DFT results

formula & functional & result \\
\hline
Pnma PtSi(101) on P63/m PrBr3(10-10) & r²SCAN+rVV10 & minimum atom–atom distance between film and substrate 2.59 angstrom; interface dipole potential 0.55 eV \\
Ru(0001) on HfO2(100) (polar orthorhombic hafnia structure) & r²SCAN+rVV10 & separation between the metal and substrate slabs 1.69 angstrom \\